DFT results

Formula & Space group & Case & Theory & Result \\
\hline
trigonal ordered TaMoSe$_{2.5}$Te$_{1.5}$ & P3m1, trigonal & - & r2SCAN+rVV10 & density of states within about 0.4 eV of the Fermi level 0.277 states/eV per atom; spin polarisation near the Fermi level -4.23 %; largest spin moment on one atom 0.430 μB \\
monoclinic Ca$_{3}$Pt$_{2}$Ge$_{3}$ & P2$_{1}$/m, monoclinic & Pt$_{i}$ (q = 0) defect, 32-atom simulation cell & LDA & density of states within about 0.4 eV of the Fermi level 0.483 states/eV per atom \\
triclinic In$_{4}$Ga$_{2}$N$_{5}$As & P1, triclinic & - & r2SCAN & density of states within about 0.4 eV of the Fermi level 0.071 states/eV per atom \\
orthorhombic LaYCu$_{4}$Si$_{4}$ & Cmmm, orthorhombic & - & HSE06 & density of states within about 0.4 eV of the Fermi level 0.201 states/eV per atom; shear modulus (Hill average) 78.56 GPa; Young's modulus (Hill average) 191.2 GPa; highest zone-centre vibration of the computed cell 428.7 cm⁻¹; energy of mixing from YCu2Si2 and LaCu2Si2 in the I4/mmm structure 10.36 meV/atom; Poisson's ratio (Hill average) 0.217 \\
trigonal ordered Hf$_{0.75}$Ti$_{0.25}$SeTe & P3m1, trigonal & - & BEEF-vdW & density of states within about 0.4 eV of the Fermi level 0.352 states/eV per atom \\
monoclinic SnZnSeTe & Cm, monoclinic & V$_{Zn}$ (q = 0) defect, 36-atom simulation cell & rVV10 & density of states within about 0.4 eV of the Fermi level 0.088 states/eV per atom \\
tetragonal CuO & P4$_{2}$/mmc, tetragonal & - & HSE06 & density of states within about 0.4 eV of the Fermi level 0.382 states/eV per atom \\
trigonal ordered PtSe$_{1.6}$Te$_{0.4}$ & P3m1, trigonal & Pt$_{Te}$ (q = 0) defect (site 1 of 2), 45-atom simulation cell & vdW-DF3-opt1 & density of states within about 0.4 eV of the Fermi level 0.285 states/eV per atom \\